Simulation summary

| Formula | Space group | System | Functional | Remark | Result |
|---|---|---|---|---|---|
| Th<sub>2</sub>Au | I4/mcm | (110) surface, half a layer of Th termination above 2 Au and, on the other side, half a layer of Th termination above 2 Th | r2SCAN | - | mean surface energy 1.36 J/m²; mean tensile surface stress averaged over directions 1.5 N/m |
| Y<sub>2</sub>(CN<sub>2</sub>)<sub>3</sub> | R-3c | calcium replacing yttrium | r2SCAN with HSE06 band edges | further charges may be stable | transition level above valence band (0/-1) 1.22 eV; transition level below conduction band (0/-1) 4.00 eV |